DFT results

We ran DFT (r2SCAN) on FeAl2S4 (Fd-3m) and found that its ρ is 3.14 g/cm^3.
When Co6 La12 Ni1 (Im3̄) is calculated with DFT (r2SCAN), the ρ is 6.80 g/cm^3.
When Ba5 P1 Pd1 (P2₁/m) is calculated with r2SCAN+rVV10, the ρ is 4.15 g/cm^3.
When LaRh3 (P63/mmc) is calculated with DFT (r2SCAN), the ρ is 10.3 g/cm^3.
When Ca₃V₂O₈ (tricalcium divanadate) (R3̄m) is calculated with DFT (r2SCAN) (remark: elastically unstable), the ρ is 3.51 g/cm^3. As measured, Ca3V2O8 (II, trigonal, R3c) has a density of 3.172 g/cm³.
When CuNi(CN)₄ (copper(II) tetracyanonickelate) (Cmcm) is calculated with r2SCAN+rVV10, the ρ is 2.60 g/cm^3.
When Sr2Pt4In3Bi (P-4m2) is calculated with DFT (r2SCAN), the ρ is 10.4 g/cm^3.
When Al1 Co1 S7 Y3 (P6₃) is calculated with DFT (r2SCAN), the ρ is 3.91 g/cm^3.